Crystal; Space group; System; Functional; Remark; Result
MoSi2; -; ledge along [1-11] on the (110)-oriented surface, C11b, no reconstruction, single-height step; r2SCAN+rVV10 on rescaled PBEsol geometries; "this method missed its lab check; not converged with the slab's thickness or the k-mesh"; step energy per unit length normalized to that of the step along [1-10] 1.76
Ni; Fm-3m; close-packed ledge of type A, with a fourfold microfacet, on (111)-oriented surfaces, not reconstructed, height of one monolayer; r2SCAN+rVV10 on rescaled PBEsol geometries; this method missed its lab check; "step energy per unit length relative to that of the close-packed B step (triangular microfacet), as a ratio 1.13; line energy of an isolated step (extrapolated from terraces 5.7 to 12.0 Å wide) 191.8 meV/Å"
CoSi2; -; open ledge with line direction [11-2] on the (111)-oriented surface, fluorite (C1) lattice, unreconstructed, monolayer-high step; LDA on rescaled PBEsol geometries; the same calculation in r2SCAN+rVV10 missed its lab check; "step energy per unit length relative to that of the close-packed B step (triangular microfacet), as a ratio 1.18; line energy of an isolated step (extrapolated from terraces 5.6 to 13.1 Å wide) 213.5 meV/Å"